First-principles data

DFT (r2SCAN) gives tetragonal VMnRh4Ga2 in P4/mmm, No. 123 a formation energy of -0.66 eV atom⁻¹.
r2SCAN+U+rVV10 predicts that RbTl2VBr6 in R-3 has a formation energy of -1.17 eV atom⁻¹.
DFT (r2SCAN) predicts that tetragonal LaAg2GaSn in P4/nmm, No. 129 has a formation energy of -0.46 eV atom⁻¹.
DFT (r2SCAN) predicts that orthorhombic AgMgUS4 in Imma, No. 74 has a formation energy of -1.30 eV atom⁻¹.
DFT (r2SCAN) gives Cu2TiF8 in C2/m a formation energy of -2.62 eV atom⁻¹.
r2SCAN+U+rVV10 predicts that triclinic CsMoH2Cl8 in P-1, No. 2 has a formation energy of -1.07 eV atom⁻¹.
r2SCAN+rVV10 predicts that triclinic C7H7ClO4 in P-1, No. 2 has a formation energy of -0.54 eV atom⁻¹.
r2SCAN+rVV10 predicts that orthorhombic Ra5Po4S in Immm, No. 71 has a formation energy of -1.82 eV atom⁻¹.